r2SCAN+rVV10 run on SnK4Br6 (space group No. 167) finished: average Bader charge of K = 0.85 e, average Bader charge of Sn = 1.14 e, average Bader charge of Br = -0.76 e
r2SCAN+U run on YBiNi2O6 (space group R3) finished: average Bader charge of Y = 2.27 e, average Bader charge of Bi = 2.54 e, average Bader charge of Ni = 1.31 e, average Bader charge of O = -1.24 e
r2SCAN run on Al2In5Hf4 (space group No. 10) finished: average Bader charge of Hf = 0.94 e, average Bader charge of In = -0.58 e, average Bader charge of Al = -0.43 e
r2SCAN+U run on Na3Fe(BO3)(PO4) (space group P21/m) finished: average Bader charge of Na = 0.89 e, average Bader charge of Fe = 1.97 e, average Bader charge of B = 2.39 e, average Bader charge of P = 3.88 e, average Bader charge of O = -1.56 e
r2SCAN+U run on MnSO3 (space group No. 148) finished: average Bader charge of Mn = 1.61 e, average Bader charge of S = 2.61 e, average Bader charge of O = -1.41 e
r2SCAN run on Y4CuGa (space group C2/c) finished: average Bader charge of Y = 1.15 e, average Bader charge of Cu = -2.07 e, average Bader charge of Ga = -2.51 e
r2SCAN run on Hf2ZrNiPd3As4 (space group Pm) finished: average Bader charge of Hf = 1.72 e, average Bader charge of Zr = 1.67 e, average Bader charge of Ni = -0.09 e, average Bader charge of Pd = -0.52 e, average Bader charge of As = -0.86 e
r2SCAN run on Y8BSe3S4 (space group No. 166) finished: average Bader charge of Y = 1.74 e, average Bader charge of B = -2.54 e, average Bader charge of Se = -1.56 e, average Bader charge of S = -1.66 e
r2SCAN+rVV10 run on Bi2Sn3AuSr3 (space group No. 189) finished: average Bader charge of Sr = 1.38 e, average Bader charge of Au = -1.08 e, average Bader charge of Sn = -0.24 e, average Bader charge of Bi = -1.16 e
r2SCAN+U run on VAs2O7 (space group No. 4) finished: average Bader charge of V = 2.33 e, average Bader charge of As = 2.87 e, average Bader charge of O = -1.15 e
r2SCAN+rVV10 run on PtTa2Se6 (space group No. 12) finished: average Bader charge of Pt = 0.19 e, average Bader charge of Ta = 1.69 e, average Bader charge of Se = -0.60 e
r2SCAN run on Lu6IrO12 (space group R-3) finished: average Bader charge of Lu = 2.21 e, average Bader charge of Ir = 2.30 e, average Bader charge of O = -1.30 e
r2SCAN+U+rVV10 run on MnBr2 (space group No. 166) finished: average Bader charge of Mn = 1.35 e, average Bader charge of Br = -0.68 e
r2SCAN run on BiAg5Y6 (space group No. 71) finished: average Bader charge of Y = 1.58 e, average Bader charge of Ag = -1.57 e, average Bader charge of Bi = -1.66 e
r2SCAN run on Ca2Pd2Pt6P (space group Amm2) finished: average Bader charge of Ca = 1.49 e, average Bader charge of Pd = -0.13 e, average Bader charge of Pt = -0.49 e, average Bader charge of P = 0.20 e
r2SCAN+U run on NpHg2Br4 (space group No. 2) finished: average Bader charge of Hg = 0.29 e, average Bader charge of Np = 2.00 e, average Bader charge of Br = -0.64 e
r2SCAN run on Pt2La5Si2 (space group No. 64) finished: average Bader charge of La = 1.37 e, average Bader charge of Pt = -1.85 e, average Bader charge of Si = -1.56 e
r2SCAN run on Bi2K4O5 (space group No. 2) finished: average Bader charge of K = 0.83 e, average Bader charge of Bi = 1.57 e, average Bader charge of O = -1.29 e
r2SCAN run on Sm3Sb5O12 (space group No. 217) finished: average Bader charge of Sm = 2.25 e, average Bader charge of Sb = 1.90 e, average Bader charge of O = -1.35 e
r2SCAN+rVV10 run on CuAg2RbTe2 (space group No. 12) finished: average Bader charge of Rb = 0.79 e, average Bader charge of Ag = 0.11 e, average Bader charge of Cu = 0.20 e, average Bader charge of Te = -0.61 e
r2SCAN run on PbRb4O4 (space group No. 2) finished: average Bader charge of Rb = 0.83 e, average Bader charge of Pb = 1.77 e, average Bader charge of O = -1.27 e
r2SCAN run on IrY3C4 (space group No. 12) finished: average Bader charge of Y = 1.74 e, average Bader charge of Ir = -0.83 e, average Bader charge of C = -1.10 e
r2SCAN run on In15Sc4Y (space group No. 123) finished: average Bader charge of Y = 1.45 e, average Bader charge of Sc = 1.38 e, average Bader charge of In = -0.46 e
r2SCAN run on YRhTeO6 (space group P-31c) finished: average Bader charge of Y = 2.35 e, average Bader charge of Rh = 1.42 e, average Bader charge of Te = 3.38 e, average Bader charge of O = -1.19 e